DFT results

compound & symmetry & system & theory & remark & result \\
\hline
Cd3MnS3Se & Amm2 & - & hybrid DFT (HSE06) & doubtful: it includes the strain energy of another functional's geometry & formation enthalpy -0.83 eV atom⁻¹ \\
silver(I) tricyanomethanide & Ima2 & +1.6% (010) biaxial strain & LC-ωPBE & - & calculated band gap Eg 10.06 eV \\
VS & Pnma & -2.4% biaxial strain in the (010) plane, other dimensions held & DFT (r2SCAN) & - & average DOS within approximately ±0.2 eV of the Fermi level 0.824 states/eV per atom; energy difference ΔE with respect to the unstrained lattice 20.70 meV atom⁻¹; avg. in-plane stress (+ = tension) -10.69 GPa \\
Cu4ZnHgSn2Se4Te4 & Amm2 & - & PET-OMat-S (machine-learned potential) & - & formation enthalpy -0.25 eV atom⁻¹ \\
FeCoPt & P63/mmc & at a pressure of 4.5 GPa & DFT (LDA) & - & magnetic moment 1.59 μ_B/atom \\
NbW2Mo3Co7 & R3m & -3.6% biaxial strain in the (0001) plane, other dimensions held & DFT (r2SCAN) & - & average DOS within approximately ±0.4 eV of the Fermi level 1.028 states/eV per atom; spin polarization around the Fermi energy -16.94 %; maximum local spin moment 1.508 μB; energy difference ΔE with respect to the unstrained lattice 63.48 meV atom⁻¹; avg. in-plane stress (+ = tension) -22.13 GPa \\
Ba6Zn5O15 & R32 & - & TASK & doubtful: a missing or small moment may come from starting with too little spin, or none & calculated band gap Eg 0.00 eV \\
Zn2MnWO6 & P21/c & - & DFT (r2SCAN) & - & magnetic moment 0.50 μ_B/atom \\
cubic strontium tin oxide & - & +3% (111) biaxial strain & BLYP+D3(BJ) & - & energy difference ΔE with respect to the unstrained lattice 20.02 meV atom⁻¹; avg. in-plane stress (+ = tension) 7.278 GPa \\
cubic CsPbBr3 & Pm-3m & - & DFT-PBEsol & - & isotropic aggregate VS 1.351 km/s; θD from elastic constants 131.3 K \\
Ti7CoCu8 & Pmm2 & +3% [001] uniaxial strain & DFT-PBEsol & - & cell volume per atom 13.5 Å³ per atom \\
marcasite iron disulphide & - & -1.2% [010] uniaxial strain & DFT-PBEsol & - & calculated band gap Eg 0.93 eV \\
InGaS3 & P61 & - & DFT (r2SCAN) & - & cell volume per atom 23.9 Å³ per atom \\
Li6WO6 & R-3 & - & hybrid DFT (HSE06) & - & cell volume per atom 9.5 Å³ per atom \\
lanthanum lutetium oxide & P3m1 & - & DFT (r2SCAN) & - & formation enthalpy -3.74 eV atom⁻¹ \\
Pd6Se & R-3m & +2% [1-100] uniaxial strain & DFT (r2SCAN) & doubtful: the average over energy may be far from the value at the Fermi level itself, and can even change the other way & average DOS within approximately ±0.2 eV of the Fermi level 0.805 states/eV per atom \\